At the HSE06 level, Zn3S2Se (P6_3mc, No. 186) shows a computed band gap of 2.77 eV.

At the PBEsol level, AlCd2CuS4 (I-4, No. 82) shows an orientationally averaged effective hole mass (harmonic average) of 0.446 mₑ, a G_VRH of 24.82 GPa, a Young's modulus (Voigt–Reuss–Hill average) of 66.99 GPa, a C11 of 96.04 GPa and a C12 of 65.13 GPa.